{"formula": "Hf₂TiSe₃Te₃", "sg": "#156", "case": "point defect V_Te⁰ (site 1 of 3), relative to the pure elements, supercell of 36 atoms", "xc": "HSE06+D3(BJ)", "remark": "doubtful: it includes the strain energy of another functional's geometry", "defect formation energy [eV]": 3.7}
{"formula": "K₂AlH₅", "sg": "#123", "case": "point defect Cuᵢ⁰, relative to the pure elements, supercell of 32 atoms", "xc": "r²SCAN", "defect formation energy [eV]": 2.3}
{"formula": "ordered Ta₀.₂Nb₀.₈Mo", "sg": "#123", "case": "point defect Nb_Ta⁰, relative to the pure elements, supercell of 40 atoms", "xc": "GGA-PBEsol", "defect formation energy [eV]": 0.1}
{"formula": "CdOsF6", "sg": "R-3", "case": "neutral Cd vacancy, 32-atom cell, from the pure elements", "xc": "r²SCAN", "remark": "doubtful: the run may have ended in a false, metastable or unconverged electronic or spin state", "defect formation energy [eV]": 1.7}
{"formula": "NbWMo₂Se₈", "sg": "#44", "case": "point defect V_Se⁰ (site 4 of 4), relative to the pure elements, supercell of 24 atoms", "xc": "r²SCAN", "remark": "doubtful: it includes the strain energy of another functional's geometry", "defect formation energy [eV]": 2.8}
{"formula": "ZrV4Mo", "sg": "F-43m", "case": "neutral Mo vacancy, 24-atom cell, from the pure elements", "xc": "MACE-MPA-0 (machine-learned potential)", "defect formation energy [eV]": 4.3}
{"formula": "Ti₃Pt₂NiSi₃", "sg": "#156", "case": "point defect V_Ni⁰, relative to the pure elements, supercell of 36 atoms", "xc": "SevenNet-0 (machine-learned potential)", "defect formation energy [eV]": 1.3}
{"formula": "La2RuIrP2O2", "sg": "P-4m2", "case": "neutral Ru-on-Ir antisite, 32-atom cell, from the pure elements", "xc": "GGA-PBEsol", "defect formation energy [eV]": -0.2}
{"formula": "MoRu₄Co₃", "sg": "#35", "case": "point defect V_Co⁰ (site 2 of 2), relative to the pure elements, supercell of 32 atoms", "xc": "r²SCAN", "remark": "doubtful", "defect formation energy [eV]": 2.4}
{"formula": "Zr₆GaBi₂", "sg": "#189", "case": "point defect V_Zr⁰ (12-fold site), relative to the pure elements, supercell of 27 atoms", "xc": "r²SCAN", "defect formation energy [eV]": 2.6}
{"formula": "CaLa5Au6", "sg": "C2/m", "case": "neutral Ca interstitial, 24-atom cell, from the pure elements", "xc": "LDA", "remark": "doubtful: it includes the strain energy of another functional's geometry", "defect formation energy [eV]": 0.6}
{"formula": "Mg3Hf3Zr", "sg": "P63/m", "case": "neutral Hf vacancy, 28-atom cell, from the pure elements", "xc": "LDA", "remark": "doubtful: it includes the strain energy of another functional's geometry", "defect formation energy [eV]": 2.0}
{"formula": "double perovskite Ba₂UZnO₆", "case": "point defect V_O⁰, relative to the pure elements, supercell of 40 atoms", "xc": "GGA-PBEsol", "defect formation energy [eV]": 4.8}
{"formula": "Ti₂WSi₂", "sg": "#127", "case": "point defect V_Si⁰, relative to the pure elements, supercell of 30 atoms", "xc": "GGA-PBEsol", "defect formation energy [eV]": 3.3}
{"formula": "SrY₂Ag₂Al₇", "sg": "#12", "case": "point defect Y_Ag⁰, relative to the pure elements, supercell of 36 atoms", "xc": "r²SCAN", "defect formation energy [eV]": 1.3}
{"formula": "K3LiIrO4", "sg": "C2/c", "case": "neutral K vacancy (9-fold site), 36-atom cell, from the pure elements", "xc": "GGA-PBEsol", "defect formation energy [eV]": 1.8}
{"formula": "Ca2RuPt3Si4", "sg": "P-4m2", "case": "neutral Ru-on-Pt antisite (5-fold site), 30-atom cell, from the pure elements", "xc": "r²SCAN+SOC", "remark": "doubtful: it includes the strain energy of another functional's geometry", "defect formation energy [eV]": 1.3}
{"formula": "half-Heusler LiAlSi", "case": "point defect V_Al⁰, relative to the pure elements, supercell of 48 atoms", "xc": "PET-MAD-S 1.6 (machine-learned potential)", "defect formation energy [eV]": 2.3}
{"formula": "Ti2CrRh", "sg": "P4/mmm", "case": "neutral Ti-on-Cr antisite, 32-atom cell, from the pure elements", "xc": "HSE", "remark": "doubtful: it includes the strain energy of another functional's geometry", "defect formation energy [eV]": -1.0}
{"formula": "Mg₅VO₆", "sg": "#12", "case": "point defect Fᵢ⁰, relative to the pure elements, supercell of 36 atoms", "xc": "r²SCAN+D3(BJ)", "defect formation energy [eV]": 0.1}
{"formula": "ordered AlP₀.₂₅As₀.₅Sb₀.₂₅", "sg": "#38", "case": "point defect Al_As⁰, relative to the pure elements, supercell of 32 atoms", "xc": "HSE", "remark": "doubtful: it includes the strain energy of another functional's geometry", "defect formation energy [eV]": 3.5}
{"formula": "ordered PbSe₀.₅Te₀.₅", "sg": "#25", "case": "point defect V_Te⁰, relative to the pure elements, supercell of 32 atoms", "xc": "MACE-MPA-0 (machine-learned potential)", "defect formation energy [eV]": 1.6}
{"formula": "VPt₆Pd", "sg": "#123", "case": "point defect Oᵢ⁰, relative to the pure elements, supercell of 32 atoms", "xc": "r²SCAN+rVV10", "remark": "doubtful: it includes the strain energy of another functional's geometry", "defect formation energy [eV]": 2.6}
{"formula": "MgZn₅SSe₅", "sg": "#8", "case": "point defect V_Se⁰ (site 5 of 5), relative to the pure elements, supercell of 36 atoms", "xc": "PET-MAD-S 1.6 (machine-learned potential)", "defect formation energy [eV]": 4.0}
{"formula": "Y₂HfN₃", "sg": "#164", "case": "point defect Cᵢ⁰, relative to the pure elements, supercell of 24 atoms", "xc": "GGA-PBEsol", "defect formation energy [eV]": 4.2}
{"formula": "ordered In₀.₇₅Al₀.₂₅As₀.₂₅Sb₀.₇₅", "sg": "#156", "case": "point defect As_Sb⁰ (site 1 of 3), relative to the pure elements, supercell of 32 atoms", "xc": "LDA", "remark": "doubtful: it includes the strain energy of another functional's geometry", "defect formation energy [eV]": -0.1}
{"formula": "TaCuAl₆", "sg": "#123", "case": "point defect V_Al⁰ (next to 8 Al, 2 Cu and 2 Ta), relative to the pure elements, supercell of 32 atoms", "xc": "HSE", "remark": "doubtful: it includes the strain energy of another functional's geometry", "defect formation energy [eV]": 0.5}
{"formula": "ordered Ge₃.₅Si₂.₅C", "sg": "#160", "case": "point defect Cᵢ⁰, relative to the pure elements, supercell of 42 atoms", "xc": "GGA-PBEsol", "defect formation energy [eV]": 2.0}
{"formula": "La₂Pd₃CuAl₄", "sg": "#115", "case": "point defect Cu_Pd⁰ (5-fold site), relative to the pure elements, supercell of 30 atoms", "xc": "r²SCAN+D3(BJ)-ATM+SOC", "remark": "doubtful: it includes the strain energy of another functional's geometry", "defect formation energy [eV]": 1.2}
{"formula": "ordered Ta₀.₂₅Nb₀.₇₅N", "sg": "#38", "case": "point defect V_N⁰ (next to 4 Nb and 2 Ta), relative to the pure elements, supercell of 24 atoms", "xc": "TM", "remark": "doubtful: it includes the strain energy of another functional's geometry", "defect formation energy [eV]": 4.7}
{"formula": "Mg₂FeRh₄Ge", "sg": "#123", "case": "point defect Rh_Mg⁰ (site 1 of 2), relative to the pure elements, supercell of 32 atoms", "xc": "GGA-PBEsol", "defect formation energy [eV]": 1.8}
{"formula": "Zr4InC2Se", "sg": "P-6m2", "case": "neutral In vacancy, 32-atom cell, from the pure elements", "xc": "HSE", "remark": "doubtful: it includes the strain energy of another functional's geometry", "defect formation energy [eV]": 3.0}